[HSE] indium(III) phosphide, gold interstitial: (+/0) charge transition level below the CBM = 0.00 eV
[HSE] 4H-SiC (P63mc), interstitial Ag: (+/0) charge transition level below the CBM = 0.05 eV